Simulation summary

When gaseous InH2(NEtMe) is calculated with PBE0-D3(BJ), the dipole moment is 0.49 D, the E_HOMO is -5.96 eV, the computed E_LUMO − E_HOMO is 4.76 eV, the ZPE correction to the electronic energy is 320.0 kJ/mol, the molar entropy under standard conditions of pressure, 298 K is 370 J/(mol K) and the harmonic vibrational frequency of the most intense IR band is 2963 1/cm. We ran PBEsol on rescaled r²SCAN geometries on Fᵢ diffusion in Rh [Fm-3m, no. 225] (remark: not checked against measurements) and found that its migration energy for three-dimensional diffusion excluding zero-point energy is 0.98 eV and its 3D diffusion barrier with r2SCAN zero-point correction is 0.93 eV. We ran HSE06 on r²SCAN geometries on an O atom (neighbours Ga at 1.87 Å (which has 4 O), Ga at 1.93 Å (5 O), In at 2.09 Å (5 O); 2.91 Å from the defect) at an O vacancy holding one H (charge +1; as H on metal; the missing O was bonded to 2 In and 1 Ga; nearest metals Ga at 1.8 Å, In at 2.2 Å, In at 3.0 Å, Ga at 3.7 Å and Ga at 3.7 Å) in amorphous InGaZnO4 (remark: such values missed their lab check; a learned potential made the glass) and found that its C_Q (e²qQ/h) of ¹⁷O is 4.59 MHz and its EFG asymmetry parameter η is 0.21. When BaMg4Si3 [P4/mmm] (r2SCAN structure) is calculated with PBEsol + Boltzmann transport with a constant mean free path (remark: the same calculation in r2SCAN missed its lab check), the apparent carrier concentration from the magnitude of the mean Hall coefficient at 295 K is 0.238 ×10²² cm⁻³ and the Hall-effect mobility at 295 K per nm of carrier mean free path is 4.44 cm² V⁻¹ s⁻¹.